First-principles data

crystal & symmetry & theory & formation enthalpy [eV atom⁻¹] \\
\hline
tetragonal Li5PTe & #123 & r²SCAN & -0.90 \\
Ir2P3N & P21 & SG4 & -0.36 \\